DFT results

Rb2LiCrI6 (P-3m1)
functional: GGA-PBEsol
remark: doubtful
electron effective mass m*: 0.96 mₑ

Sr₂Pb₄Te₃Se₃ (C2/m)
functional: GGA-PBEsol
electron effective mass m*: 0.20 mₑ

HfSi3O8 (Immm)
functional: r²SCAN
electron effective mass m*: 0.85 mₑ

SnZn3S4 (P-43m)
functional: HSE
electron effective mass m*: 0.40 mₑ